DFT results

- 1T-Nb2CS2, pressurized to 1.5 GPa: PBEsol+DMFT largest lasting magnetic moment of any d shell in the paramagnetic regime 0.000 μ_B, max. instantaneous d moment 1.660 μ_B, quasiparticle mass enhancement 1.046
- orthorhombic MnV2B4 (Immm), using the MnFe2B4 cell parameters: PBEsol+DMFT largest lasting magnetic moment of any d shell in the paramagnetic regime 1.028 μ_B, max. instantaneous d moment 2.058 μ_B, quasiparticle mass enhancement 2.443
- rhombohedral MgAg2Mn2O6 (R-3): PBEsol+DMFT largest lasting magnetic moment of any d shell in the paramagnetic regime 2.965 μ_B, max. instantaneous d moment 3.163 μ_B
- tetragonal Fe5NiSi2 (P-4m2): PBEsol+DMFT largest lasting magnetic moment of any d shell in the paramagnetic regime 2.298 μ_B, max. instantaneous d moment 2.577 μ_B
- B2 MnV: PBEsol+DMFT largest lasting magnetic moment of any d shell in the paramagnetic regime 0.076 μ_B, max. instantaneous d moment 1.865 μ_B, quasiparticle mass enhancement 1.237
- hexagonal MnCoGe (P-62m): PBEsol+DMFT largest lasting magnetic moment of any d shell in the paramagnetic regime 3.031 μ_B, max. instantaneous d moment 3.289 μ_B
- cubic Pd3Sn (Fm-3m), using the Cu3Sn cell parameters: PBEsol+DMFT largest lasting magnetic moment of any d shell in the paramagnetic regime 0.019 μ_B, max. instantaneous d moment 0.667 μ_B, quasiparticle mass enhancement 1.024
- cubic NbRu2Li (Fm-3m): PBEsol+DMFT largest lasting magnetic moment of any d shell in the paramagnetic regime 0.084 μ_B, max. instantaneous d moment 1.694 μ_B, quasiparticle mass enhancement 1.140
- rhombohedral Y2MnZrS6 (R3), biaxial ε_∥ = +0.8%, (10-10) plane: PBEsol+DMFT largest lasting magnetic moment of any d shell in the paramagnetic regime 4.763 μ_B, max. instantaneous d moment 4.789 μ_B
- tetragonal Nb4AlSn (I422): PBEsol+DMFT largest lasting magnetic moment of any d shell in the paramagnetic regime 0.160 μ_B, max. instantaneous d moment 1.765 μ_B, quasiparticle mass enhancement 1.141
- ZrTaNb6 (Amm2): PBEsol+DMFT largest lasting magnetic moment of any d shell in the paramagnetic regime 0.162 μ_B, max. instantaneous d moment 1.755 μ_B, quasiparticle mass enhancement 1.098
- CoPtAl2 (P1): PBEsol+DMFT largest lasting magnetic moment of any d shell in the paramagnetic regime 0.441 μ_B, max. instantaneous d moment 1.395 μ_B, quasiparticle mass enhancement 1.522